{"formula": "hexagonal ThPtGe", "sg": "P-6m2", "xc": "PBEsol", "calculated band gap [eV]": 0.0}